DFT results

[transition-state theory on rev-vdW-DF2//r2SCAN+rVV10 (no better than guessing on published processes)] bare Cu(111) versus amorphous Al2O3 with 7.2 F per nm², initial uptake of HfCl4 with no inhibitor, precursor supplied at 10 Pa (remark: this method missed its lab check on sticking probabilities; first steps on ideal surfaces, not a film's selectivity; one patch of a glass that a learned potential made; the limits are for a further step that takes 1 s or no time; the slab has a lower form; this approach missed its lab check on selectivity): lower limit of log10 of the uptake rate on Cu(111) over that on fluorinated Al2O3 (150 °C) = -8.8, lower limit of log10 of the uptake rate on Cu(111) over that on fluorinated Al2O3 (250 °C) = -10.2, lower limit of log10 of the uptake rate on Cu(111) over that on fluorinated Al2O3 (350 °C) = -11.1, upper limit of log10 of the uptake rate on Cu(111) over that on fluorinated Al2O3 (150 °C) = 2.1, upper limit of log10 of the uptake rate on Cu(111) over that on fluorinated Al2O3 (250 °C) = 5.1, upper limit of log10 of the uptake rate on Cu(111) over that on fluorinated Al2O3 (350 °C) = 7.1